Computed values

optB88-vdW//rev-vdW-DF2 run on decomposition of adsorbed Ir(acac)3 to adsorbed Ir(acac)2 and adsorbed acetylacetonate on the iridium (211) surface precovered with 5.5 hydrogen atoms per square nanometer, 1.82 nm² cell, acac: acetylacetonate (remark: the same calculation in rev-vdW-DF2 missed its lab check on clean surfaces' barriers; DFT didn't follow the whole path; the clean surface's value is doubtful; it binds differently on the clean surface) finished: difference in gas-referenced transition-state energy between the covered and clean surfaces (covered − clean) = 1.32 eV
optB88-vdW//rev-vdW-DF2 run on reaction Mo((CH3)3CN)2Cl2* → Mo((CH3)3CN)2Cl* + Cl* on Mo(110) precovered with 6.8 Cl per nm², 1.75 nm² cell (remark: the same calculation in rev-vdW-DF2 missed its lab check on clean surfaces' barriers; an earlier saddle may be higher; the clean surface's value is doubtful) finished: difference in gas-referenced transition-state energy between the covered and clean surfaces (covered − clean) = 3.57 eV